{"compound": "I4/mmm TiAl3(001) on P63/mcm Ti5Si3(10-10)", "method": "r²SCAN+rVV10", "work of separation [J/m²]": 3.91, "shortest distance across [Å]": 2.53, "contact potential [eV]": 0.728}
{"compound": "film of cubic RbGeI3(110) on cubic Ge(110)", "method": "r²SCAN+rVV10", "work of separation [J/m²]": 0.599, "shortest distance across [Å]": 2.66, "interface dipole [eV]": 0.574}
{"compound": "P3121 BaZnO2(10-10) on R-3m CuInO2(01-12)", "method": "r²SCAN+rVV10", "work of separation [J/m²]": 1.64, "shortest distance across [Å]": 2.06, "interface dipole [eV]": -1.83}
{"compound": "film of zinc-blende BeTe(110) on hexagonal K3P(10-10)", "method": "r²SCAN+rVV10", "work of separation [J/m²]": 0.233, "shortest distance across [Å]": 3.54, "interface dipole [eV]": 1.43}
{"compound": "film of tetragonal AgInSe2(101) on tetragonal SnO2(110)", "method": "r²SCAN+rVV10", "work of separation [J/m²]": 1.03, "shortest distance across [Å]": 2.20, "interface dipole [eV]": -0.271}
{"compound": "film of orthorhombic CuTe(001) on monoclinic Ga2O3(100)", "method": "r²SCAN+rVV10", "remark": "this method failed a lab check: work of separation", "work of separation [J/m²]": 0.386}
{"compound": "film of monoclinic TaON(100) on 4H SiC(11-20)", "method": "r²SCAN+rVV10", "work of separation [J/m²]": 3.60, "shortest distance across [Å]": 1.65, "interface dipole [eV]": 0.189}
{"compound": "film of cubic Rb2S(110) on cubic Ge(110)", "method": "r²SCAN+rVV10", "work of separation [J/m²]": 0.761, "shortest distance across [Å]": 2.30, "interface dipole [eV]": -3.04}